Calculations on WSnSe4 [P3m1] with r²SCAN+rVV10+SOC yield a density of states within about 0.2 eV of the Fermi energy of 0.285 states/eV per atom.

With PBE, we obtain for AlLa3O6 [Amm2, #38] a calculated smallest valence-to-conduction band gap at the same k-point of 3.093 eV.

Calculations on WTaC2 [R-3m, #166] with LDA yield a density of states within about 0.2 eV of the Fermi energy of 0.372 states/eV per atom and a mean carrier speed at the Fermi energy of 7.451 10⁵ m/s.

Calculations on a sheet of BiIn2SbTe6 (-1% uniaxial strain along a shortest lattice vector) with SCAN yield a valence band maximum below the vacuum level of 5.30 eV.